Calculated properties

When NiRh3O6 (space group P2/m) is calculated with r2SCAN, the formation energy is -0.91 eV per atom.
We ran r2SCAN on monoclinic Ni2Ru (space group No. 12) and found that its formation energy is 0.11 eV per atom.
When monoclinic Ba4Sn2Bi5 (space group No. 10) is calculated with r2SCAN, the formation energy is -0.80 eV per atom.
We ran r2SCAN on Mo3Cr2MnB4 (space group Pm) and found that its formation energy is -0.41 eV per atom.